{"formula": "Nb on W's site beside F on Se's site in free-standing monolayer 2H-WSe2", "xc": "rev-vdW-DF2", "remark": "not checked against measurements", "binding energy (positive if they attract) (between neutral defects) [eV]": 1.55}